Computed values

Calculations on the hexagonal MoTe2(0001)/orthorhombic MoO3(100) heterojunction with r2SCAN+rVV10 with HSE06 band edges yield a VBM of MoTe2 relative to MoO3 of 2.81 eV and a CBM of MoTe2 relative to MoO3 of 0.811 eV.

With r2SCAN+rVV10 with HSE06 band edges, we obtain for P4/nmm BiOI(001) on P-421m BaTe3(100), fit 2 a VBM of BiOI relative to BaTe3 of -1.29 eV and a CBM of BiOI relative to BaTe3 of -0.665 eV.

With r2SCAN+rVV10 with HSE06 band edges, we obtain for the cubic ZnSe(110)/orthorhombic CsPbBr3(010) heterojunction, lattice match 2 a VBM of ZnSe relative to CsPbBr3 of 0.00369 eV and a CBM of ZnSe relative to CsPbBr3 of 0.678 eV.

Calculations on the cubic CdF2(110)/chalcopyrite CaGeN2(001) heterojunction, lattice match 2 with r2SCAN+rVV10 with HSE06 band edges yield a VBM of CdF2 relative to CaGeN2 of -4.43 eV and a CBM of CdF2 relative to CaGeN2 of -3.21 eV.

Calculations on P42/mnm MgF2(110) on Pnma GaO2H(100), fit 2 with r2SCAN+rVV10 with HSE06 band edges yield a VBM of MgF2 relative to GaO2H of -0.889 eV and a CBM of MgF2 relative to GaO2H of 3.22 eV.

With r2SCAN+rVV10 with HSE06 band edges, we obtain for the zinc-blende ZnTe(110)/rhombohedral RbNdSe2(10-14) heterojunction (remark: 4f levels left out) a VBM of ZnTe relative to RbNdSe2 of 0.667 eV and a CBM of ZnTe relative to RbNdSe2 of 0.192 eV.

Calculations on Fm-3m SrF2(110) on Pn-3m Cu2O(110), fit 2 with r2SCAN+rVV10 with HSE06 band edges yield a VBM of SrF2 relative to Cu2O of -4.58 eV and a CBM of SrF2 relative to Cu2O of 2.54 eV.

With r2SCAN+rVV10 with HSE06 band edges, we obtain for F-43m CuCl(110) on F-43m AlP(110) a VBM of CuCl relative to AlP of 0.0124 eV and a CBM of CuCl relative to AlP of 0.111 eV.